First-principles data

Crystal  Space group  Theory  Calculated excess of a free layer's least direct gap over its band gap [eV]  Depth of a free layer's highest filled level below the vacuum's [eV]  Step in the vacuum level across a free layer [eV]  Calculated excess of a free layer's band gap over the crystal's [eV]  Net moment of a free layer [μB per nm²]
In2Se7  P212121  r2SCAN+rVV10  0.06  5.24  0.00  0.05  0